Crystal & Symmetry & System & Method & Remark & Result \\
\hline
Mn$_3$Pt & Pm$\bar{3}$n & - & LAK & - & magnetization M 2.99 Bohr magnetons per atom \\
Pt3Al5 & C2/m & - & optPBE-vdW & - & calculated band gap E$_g$ 0.00 eV \\
YN$_2$ & Fm$\bar{3}$m & - & DFT (r2SCAN) & - & cell volume per atom 13.9 Å3/atom \\
Ni$_5$Pd & P4/mmm & - & BLYP & - & magnetization M 0.59 Bohr magnetons per atom \\
TiNbSn$_2$As$_2$ & P4mm & +3% biaxial strain parallel to (001) & DFT (r2SCAN) & - & cell volume per atom 20.8 Å3/atom \\
LaAgO & P4/nmm & - & r2SCAN+D3(BJ) & - & enthalpy of formation -2.17 eV atom⁻¹ \\
Cs$_2$CeBr$_6$ & P$\bar{3}$m1 & - & DFT (PBEsol) & doubtful & directionally averaged hole effective mass (harmonic mean) 1.378 m_0 \\
Mg$_3$TeSe$_2$ & Immm & -2% biaxial strain parallel to (010) & hybrid DFT (HSE06) & - & conduction-band effective mass 0.26 m_0 \\